Calculated properties

With r2SCAN, we obtain for ScAu2FeO4 in C2/m (biaxial ε_∥ = +1%, (001) plane) a cell volume per atom of 13 Å³ per atom.

With MACE-MPA-0 (machine-learned potential), we obtain for BaSiSO6 in F-43m a cell volume per atom of 11 Å³ per atom.

With LDA, we obtain for Bi3SbTe6 in R3m a cell volume per atom of 33 Å³ per atom.

With PBEsol, we obtain for Tl3NbS2Se2 in Fmm2 (-3.6% biaxial strain in the (001) plane) a cell volume per atom of 27 Å³ per atom.

Calculations on Zn2NI in P3m1 with vdW-DF-cx yield a cell volume per atom of 20 Å³ per atom.

With PET-OMat-S (machine-learned potential), we obtain for Rb2Bi3 in Fmmm a cell volume per atom of 44 Å³ per atom.

With PET-MAD-S 1.6 (machine-learned potential), we obtain for In4PAs3 in Amm2 a cell volume per atom of 28 Å³ per atom.

With PBE, we obtain for Sm2Fe2MoGe4 in P21/c a cell volume per atom of 18 Å³ per atom.